First-principles data

* AlN(101̄0) with coadsorbed NH₂ and H, one on each first-layer Al and N atom, respectively, C atom (in C2H3O2, which has no bond to the surface; bonded to 3 H and C) of reacted acetic acid (split into C2H3O2 (with no bond to the surface) and H (on N)), coverage 1.08 per nm²: HSE06 ΔSCF on r²SCAN+rVV10 geometries (remark: its lab check passed, but had no case like this; other products may be lower) C 1s binding energy (referenced to the vacuum level of the adsorbate-free surface, calibrated to one measured line) 289.19 eV
* conversion of [TaO(OH)₄(H₂O)]⁻ by C₉H₇NO into [TaO(C₉H₆NO)(OH)₃]⁻ plus 2 H₂O in aqueous solution, ligand, in any protonation state: 8-hydroxyquinolinate: ωB97M-V/SMD//B3LYP-D4 with 12 explicit outer waters (remark: not checked against measurements, and ωB97M-V/SMD's mean absolute error on binding constants is 2.5 log units) log Keq at 25 °C 10.1, ΔG° of reaction at 25 °C -57.4 kJ/mol
* SiHCl₃* → SiCl₃* + H* on TaSi₂(101̄2), Si-terminated, 7.9 CH₃O nm⁻² precoverage, 1.53 nm² cell: r²SCAN+rVV10//rev-vdW-DF2 (remark: the same calculation in rev-vdW-DF2 missed its lab check on clean surfaces' barriers; the layer has a lower arrangement that the search missed; the surface itself rearranges; counts from the reactant's rearranged layer; the search may have missed a lower arrangement of the layer; may include a further rebuilding of the surface; the barrier may be too low, as DFT didn't follow the whole path) transition-state energy relative to the gas-phase reactant 0.18 eV
* oxygen vacancy (V_O) in amorphous indium zinc oxide with In:Zn = 5:1, mean over 7 sites with 3 In around the O site: HSE06 (remark: a learned potential made the glass; not checked against measurements; the RPA puts such levels lower in energy; some of its traps are shallow in r2SCAN, and may ionise in a larger cell; leaves out sites that trap nothing; at some sites another trap is over 1 eV lower) depth of the +2/0 charge-transition level below the conduction-band minimum, same site for both charge states -0.12 eV
* aqueous cleavage of the Si-O bond of Si(OSiH3)2(SiH3)-OSiH3 (a cluster model of silicon's native oxide) by H3PO4, 3 further explicit waters, etchant at 1 mol/L, associative path: LC-ωPBE-D3(BJ)/SMD//B3LYP-D4 (remark: this method missed its lab check; in ωB97M-V/SMD it lies below a neighboring minimum, so is no barrier from that side) ΔG‡ of the second TS (Si–O scission with H transfer, 25 °C) measured from the separated reactants 64.9 kJ/mol
* β-Si3N4(0001) with 6.0 NH2 and 6.0 NH per nm², band of the N-H stretch of hydrogen-bonded NH2 bonded to Si (one mode per cell) at the reacting site before the step N-HfCl(NH2)2* + NH3 → N-Hf(NH2)3* + HCl (earlier: HfCl4 binds at N-H and loses Cl as HCl, then NH3 replaces the grafted group's Cl with NH2, releasing HCl (twice)), 1.5 nm² cell: PBEsol (remark: not checked against measurements; rough, from few k-points) IR band intensity per simulation cell (sum over both field directions parallel to the surface) 1400 km/mol
* a-Ga-Zn-O (cation ratio Ga:Zn = 5:1), O atom (bonded to 2 Ga and 1 Zn; 3.20 Å from the defect) (the higher in coupling of 2 such) at an O vacancy (charge 0; the missing O was bonded to 2 Ga and 1 Zn; nearest metals Zn at 1.6 Å, Ga at 1.7 Å, Ga at 1.7 Å, Ga at 3.2 Å and Ga at 3.7 Å): LAK on r²SCAN geometries (remark: such values missed their lab check; a learned potential made the glass) ¹⁷O quadrupolar coupling constant C_Q 4.68 MHz
* Ir in place of one W atom 3.1 Å below the Si-terminated tetragonal WSi2(112) surface: rev-vdW-DF2 (remark: this method missed its lab check on pure metals) formation energy of substitutional Ir on the W site (referenced to the elemental solids) -0.17 eV, E_seg (vs. equivalent site 5.1 Å deep, negative when this site is preferred) -0.26 eV
* amorphous In-Zn oxide (In:Zn = 2:1), O atom (neighbours In at 2.10 Å (which has 5 O), In at 2.11 Å (3 O), In at 2.29 Å (6 O); 2.41 Å from the defect) at an O vacancy (charge 0; the missing O was bonded to 4 In; nearest metals In at 1.7 Å, In at 2.4 Å, In at 2.5 Å, In at 2.8 Å and Zn at 3.7 Å), 1 eV broadening, energy scale calibrated to ZnO's measured peak: r²SCAN with a full core hole (remark: such values missed their lab check; a learned potential made the glass; includes a lasting rearrangement of the glass) O K-edge XANES onset energy at σ = 0.25 Mb 530.00 eV, centroid energy of the O K-edge absorption spectrum between 528 and 548 eV 537.86 eV, O K-edge XAS peak position (1st of 4 peaks) 530.5 eV, O K-edge photoabsorption peak location (no. 2 of 4) 532.5 eV, energy of the 3rd of 4 absorption maxima at the oxygen K edge 535.6 eV, energy position of peak 4 of 4 in the O K-edge X-ray absorption near-edge structure 543.3 eV
* 4H-silicon carbide in #186, pair made of a substitutional F impurity at the C site and a substitutional P impurity at the C site, 4H polytype, charge +1, spin 1/2, on the quasi-cubic site of C and the quasi-cubic site of C, about C1 symmetry, nucleus: Si with 2 C at 1.86 to 1.89 Å, 1 P at 2.24 Å and 1 Si at 2.48 Å, 3.19 Å from the atom with the most spin: PBEsol on HSE06 geometries Voronoi atomic spin population ρ 0.080 electrons
* (101) surface of α-cristobalite SiO₂ with a single-silanol density of 4.9 nm⁻², O atom (in C5H15N2O3Sn; bonded to C and O) of the adsorbed product of the step O-SnMe(NMe2)2* + O3 → O-Sn(NMe2)2(OOOMe)* (earlier: SnMe(NMe2)3 binds at O-H and loses NMe2 as HNMe2), coverage 0.61 per nm²: HSE06 ΔSCF on r²SCAN+rVV10 geometries (remark: its lab check passed, but had no case like this; the product may have lower forms) O 1s binding energy (referenced to the vacuum level of the adsorbate-free surface, calibrated to one measured line) 539.78 eV, O 1s chemical shift referenced to the substrate's own O 1s line 1.83 eV
* O-site F dopant in low-density a-InGaZnO₄ (5.24 g/cc), mean over sites: DD-PBE0 + transition-state theory with r²SCAN prefactors (remark: a learned potential made the glass; not checked against measurements; a lower hop is often missed; one hop doesn't show how mobile it is) decimal logarithm of the per-second rate for F hopping to another site over the lowest barrier, charge +1, at 100 °C -4.6, decimal logarithm of the per-second rate for F hopping to another site over the lowest barrier, charge +1, at 250 °C 0.5, decimal logarithm of the per-second rate for F hopping to another site over the lowest barrier, charge +1, at 400 °C 3.4
* Si–Co–Si-terminated CoSi₂(111) dosed from the pristine state to 3.6 adsorbed I per nm², reaction 1/2 I2(g) → I(surface), 1.10 nm² cell: rev-vdW-DF2//r²SCAN+rVV10 (remark: not checked against measurements) mean differential reaction energy over the range from zero to this coverage -1.44 eV, average reaction energy from 0.9 per nm² to this coverage -1.44 eV
* hexagonal La2O3 in P-3m1, Zr on La's site next to interstitial O, charge +2, spin 1/2, about C1 symmetry: r²SCAN on HSE06 geometries N↑ − N↓ summed over all La atoms -0.01 electrons, N↑ − N↓ summed over all O atoms 1.02 electrons, N↑ − N↓ summed over all Zr atoms -0.01 electrons
* clean Si(001) (2×1) with two atomic layers of Ge on top, neutral Te atom on Si's site, 2.36 nm² cell: rev-vdW-DF2//r²SCAN+rVV10 (remark: r2SCAN+rVV10 missed its lab check; its electronic state is in doubt; may include the trapping of the dopant's carrier) segregation energy from the ninth to the fourth atomic layer (between the dimer rows), negative if favourable -0.52 eV
* rhodium aluminide in #221, vacancy-mediated migration of Cu, on Al's site, paired with a vacancy of Al: RPBE on r²SCAN geometries (remark: the same calculation in r2SCAN missed its lab check) diffusion activation energy at constant vacancy concentration 2.27 eV
* gas-phase protonolysis TS for Hf(OH)₃I + H₂O → Hf(OH)₄ + HI, singlet path: ωB97X-D3(BJ) absolute frequency of the imaginary mode 235 1/cm, sum of Hirshfeld charges on the atoms of the first reactant 0.06 e
* PH₃ on Al-terminated NiAl(100): rev-vdW-DF2 ΔZPE of adsorption 0.06 eV, q_Bader(ads) -0.19 e, work-function difference between the surface with and without the adsorbate, one adsorbate per 1.0 nm² -0.55 eV, highest-frequency harmonic mode of the adsorbate 2340 1/cm
* a-In-Ga-O (cation ratio In:Ga = 2:1), O atom (bonded to 3 In at 2.03 to 2.10 Å), defect-free, quenched sample 4: LAK on r²SCAN geometries (remark: such values missed their lab check; a learned potential made the glass) ¹⁷O quadrupolar coupling constant C_Q 4.63 MHz
* Lu:ZrO₂ in the antipolar Pbca phase, 6.25 cation% Lu, with compensating V_O on 1.56% of O sites, clamped to the polar phase's (001) plane at -2% biaxial strain, in its own lowest orientation, one quasi-random Zr30Lu2O63 cell: r2SCAN (remark: not checked against measurements) smallest of the three pseudocubic lattice parameters 4.981 Å, intermediate pseudocubic lattice parameter 5.183 Å, longest edge of the pseudocubic cell 5.287 Å
* Ge on Ga's site with added H near the interface of Al2O3 on cation-terminated In0.5Ga0.5As(001), 3.6 Å into the In0.5Ga0.5As from interface 1, the upper cation-terminated (001) face of In0.5Ga0.5As against Al2O3: HSE06 (remark: one site in one model; the passivant doesn't stay bonded at the defect) net spin moment, q = +2 0.00 μ_B
* BN in F-43m, Mn on B's site, charge -1, spin 5/2, about Td symmetry, nucleus: N with 4 B at 1.56 to 1.59 Å, 3.0 Å from the atom with the most spin, mean of 12 alike: HSE06 principal component of A(¹⁴N) with the smallest absolute value 0.18 MHz, nitrogen-14 hyperfine interaction tensor eigenvalue with the middle absolute value 0.20 MHz, ¹⁴N hyperfine A-tensor eigenvalue with the largest absolute value 0.85 MHz, core contribution to A_iso(¹⁴N) -0.05 MHz
* H₂PO₄⁻-mediated Si–N bond scission in the SiCN model cluster Si(CH₂SiH₃)(OH)₂-NHSiH₃ in water, 3 further explicit waters, etchant at 1 mol/L, associative path: ωB97M-V/C-PCM//B3LYP-D4 (remark: this method missed its lab check; in ωB97M-V/SMD it lies below a neighboring minimum, so is no barrier from that side) free energy of the second transition state (Si–N bond breaking) relative to the isolated reactants at 25 °C 2.5 kJ/mol
* gaseous As(NH2)(OtBu)2, name: aminobis(tert-butoxy)arsine: binary-encounter-Bethe (BEB) theory on G0W0 levels//ωB97X-D3(BJ) (remark: not checked against measurements) electron kinetic energy at the ionisation cross-section peak (E_peak) 75 eV
* bixbyite Y₂O₃ exposing an adsorbate-free (111) plane, surface Y atom (bonded to 5 O, and to O of the adsorbate; 1.0 Å below the adsorbate-free surface's top heavy atom) beside intact adsorbed MoO2Cl2, coverage 0.52 per nm²: PBEsol ΔSCF on r²SCAN+rVV10 geometries (remark: its lab check passed, but had no case like this; partly dissociated, with a bond stretched by over 18%; at best metastable, as a reacted form is lower; less sure for a transition metal in a compound) Y 3d5/2 chemical shift referenced to the substrate's own Y 3d5/2 line 0.43 eV
* bilayer of MoSiGeN4 (N-Si-N-Mo-N-Ge-N from the bottom) on MoSiGeN4 (N-Ge-N-Mo-N-Si-N from the bottom) sliding from AbBcBbA BaAcAaB to AbBcBbA CbBaBbC stacking, sites lettered from the bottom, anions in capitals: rev-vdW-DF2 (remark: not checked against measurements; this method probably binds layers somewhat too strongly) interlayer binding energy (in AbBcBbA BaAcAaB stacking) 26.14 meV/Å², sliding barrier (out of AbBcBbA BaAcAaB stacking) 48.40 meV per unit cell, sliding barrier per area (out of AbBcBbA BaAcAaB stacking) 6.400 meV/Å², sliding barrier (out of AbBcBbA CbBaBbC stacking) 0.44 meV per unit cell
* aqueous-phase scission of the germanium–oxygen bond in GeH(SiH₃)₂-OH (a molecular model for SiGe) by HF, 3 further explicit waters, etchant at 1 mol/L, associative path: PBE0-D3(BJ)/SMD//B3LYP-D4 (remark: this method missed its lab check; the change with temperature is unreliable) log10 of the pseudo-first-order Eyring rate constant per bond in s⁻¹ at 80 °C and 1 mol/L etchant 2.2
* the aqueous cleavage of the Ge-Ge bond of Ge(OH)3-GeH3 (a cluster model of germanium) by OH⁻ with N(CH3)4⁺, 3 further explicit waters, etchant at 1 mol/L, its parts already together, associative path: ωB97M-V/SMD//B3LYP-D4 (remark: this method missed its lab check) Gibbs free energy of the product complex relative to the separated reactants at 25 °C -6.6 kJ/mol
* Pt on Si's site with added H near the interface of SiO2 on Si0.75Ge0.25(001) strained to Si, 3.4 Å into the Si0.75Ge0.25 from interface 1: r2SCAN (remark: one site in one model; not checked against measurements) (0/-1) charge transition level above the VBM of Si₀.₇₅Ge₀.₂₅ 0.08 eV
* monoclinic ZrO2 in P21/c, Ga on Zr's site next to N on O's site, charge -1, spin 1/2, on the O site with 3 Zr at a mean 2.09 Å, about C1 symmetry, nucleus: N with 1 Ga at 1.98 Å and 2 Zr at 2.20 to 2.21 Å, part of the defect and with the most spin: HSE06 (remark: this charge is never the stable one) site-projected net spin of p character (PAW sphere) 0.543 electrons
* alpha-Al2O3 in R-3c, Zr on Al's site next to Zr on Al's site, in its lowest form at each charge: HSE06 (remark: the spin is unsure; the supercell may bias an open shell's anisotropy; not checked against measurements) (+1/0) charge transition level above the VBM at -1.5% hydrostatic volume change 5.600 eV, (+1/0) charge transition level above the VBM at +1.5% hydrostatic volume change 5.551 eV, CTL (+1/0) referenced to the valence band edge, -2% in-plane biaxial strain on (001) 5.625 eV, CTL (+1/0) referenced to the valence band edge, +2% in-plane biaxial strain on (001) 5.302 eV, CTL (+1/0) from the valence band edge at -1% strain, [100] uniaxial loading, most favourable orientation 5.584 eV, CTL (+1/0) from the valence band edge at +1% strain, [100] uniaxial loading, most favourable orientation 5.527 eV
* tetragonal strontium titanate in #140, substitutional Re impurity at the Ti site, charge 0, spin 3/2, about C4h symmetry, nucleus: O with 2 Ti at 1.93 to 1.98 Å and 3 Sr at 2.75 to 2.76 Å, 4.38 Å from the atom with the most spin, mean of 24 alike: DD-PBE0 on HSE06 geometries (remark: some of the distortion may be the host's own) isotropic hyperfine interaction with the oxygen-17 nucleus -0.08 MHz, anisotropic ¹⁷O hyperfine coupling constant b (A∥ = a + 2b) -0.20 MHz, ¹⁷O quadrupole coupling constant -1.00 MHz, Voronoi atomic spin population ρ 0.003 electrons